{"compound": "triclinic BiNbO₄", "system": "hole self-trapping", "method": "r2SCAN meta-GGA", "self-trapping energy [eV]": 0.29, "level position above the VBM [eV]": 0.93, "energy cost of the lattice distortion [eV]": 0.64}
{"compound": "LaPdAs", "space_group": "P6₃/mmc, hexagonal", "system": "(10-10) surface plane, outermost layer half a layer of La, subsurface PdAs", "method": "r2SCAN meta-GGA", "isotropic part of the surface stress tensor (positive for tension) [N/m]": -1.1}
{"compound": "YPt₂B", "space_group": "P6₂22, hexagonal", "system": "(10-11) surface plane, outermost layer half a layer of Y, subsurface YPt", "method": "r2SCAN meta-GGA", "work function [eV]": 3.11}
{"compound": "Heusler YAu2In", "space_group": "Fm-3m", "system": "(100) surface, ending in 2 Au over YIn", "method": "r2SCAN meta-GGA", "work function [eV]": 4.58}
{"compound": "ScRhZn₄", "space_group": "F-43m, cubic", "system": "(100) surface plane, outermost layer Rh, subsurface 2 Zn, from the bulk band edges", "method": "HSE06 hybrid DFT", "ionisation energy [eV]": 4.19}
{"compound": "MnSbSe₄", "space_group": "P2/m, monoclinic", "method": "r²SCAN+rVV10", "net magnetic moment μ [Bohr magnetons per atom]": 0.45}
{"compound": "Zn₂AlO₂N", "space_group": "Cmc2₁, orthorhombic", "system": "vacant O site", "method": "HSE06 hybrid DFT", "remark": "further charges may be stable", "charge-state transition level (2+/0) referenced to the VBM [eV]": 1.52, "charge-state transition level (2+/0) under the CBM [eV]": 1.79}
{"compound": "CaSnF₆", "space_group": "R-3, rhombohedral", "system": "Sb substituting for Sn", "method": "r²SCAN with HSE06 band edges", "zero-phonon transition energy for hole capture by the q = 0 defect [eV]": 5.63, "E_rel (h⁺ capture at q = 0) [eV]": 2.05, "average phonon energy ⟨ħω⟩ for hole trapping at a defect of charge 0 [meV]": 65, "lower-bound estimate of the Huang–Rhys parameter S for hole trapping in charge state 0": 31.6, "classical barrier for nonradiative hole capture in charge state 0 [eV]": 1.56, "vertical emission energy for radiative hole capture by the 0 state [eV]": 3.58}
{"compound": "Ta₁.₅Cr₀.₅AlC", "space_group": "P6₃/mmc, hexagonal", "system": "random substitutional alloy", "method": "r2SCAN meta-GGA", "average magnitude of the local Cr spin moment (atomic spheres) [μB]": 1.95}
{"compound": "Y₂AlSi₂", "space_group": "Immm, orthorhombic", "system": "(121) surface plane, outermost layer Y, subsurface Si", "method": "r2SCAN meta-GGA", "work function [eV]": 3.42}
{"compound": "rutile SnO2", "space_group": "P42/mnm", "system": "Sb on Sn's site next to a vacancy of Sn", "method": "r2SCAN meta-GGA", "remark": "Sb_Sn–v_Sn can rearrange into a lower defect", "metastable charge-state transition level (1−/2−) referenced to the VBM [eV]": 0.90}
{"compound": "CuScSb₂S₅", "space_group": "Cmc2₁, orthorhombic", "method": "r²SCAN+rVV10 with HSE06 band edges", "p-type pinning energy E_pin(p) − E_VBM [eV]": 0.15}
{"compound": "CdGe₀.₆₂₅Si₀.₃₇₅P₂", "space_group": "I-42d, tetragonal", "system": "random substitutional alloy", "method": "r2SCAN meta-GGA", "V/N [Å3/atom]": 22.0}
{"compound": "MgZr₂Ti", "space_group": "P4/mmm, tetragonal", "system": "(100) surface plane, outermost layer half a layer of MgTi, subsurface 2 Zr", "method": "r2SCAN meta-GGA", "work function [eV]": 3.59}
{"compound": "BaZn₂Si₂O₇", "space_group": "Cmcm, orthorhombic", "system": "Ba-on-Zn antisite defect", "method": "r²SCAN with HSE06 band edges", "unpaired-spin count for q = +1": 1, "unpaired-spin count for q = 0": 0.00}
{"compound": "Sr₂NiPt₃Al₄", "space_group": "P-4m2, tetragonal", "system": "(001) surface plane, outermost layer Al, subsurface NiPt and, on the other side, outermost layer Sr, subsurface Pt", "method": "r2SCAN meta-GGA", "mean E_surf [J/m^2]": 1.12, "half the trace of the mean surface stress tensor (tensile positive) [N/m]": 1.7}